1. hR24-WB3: DFT (PBEsol) mass density 9.90 g/cm3, formation energy with respect to competing phases -8 meV per atom, electronic density of states at the Fermi level N(E_F) 0.09 per eV per atom
2. HfCl2 (P63/mmc): r2SCAN+D4 magnetic moment per atom 0.00 μ_B/atom
3. CsAlSi4Te10 (I-4): DFT (r2SCAN) mass density 3.45 g/cm3, formation energy with respect to competing phases 14 meV per atom, cohesive energy (E_coh) 3.17 eV atom⁻¹
4. Mo3Ge2Si4 (Immm), (021) facet: DFT (r2SCAN) surface energy per unit area 2.09 J/m^2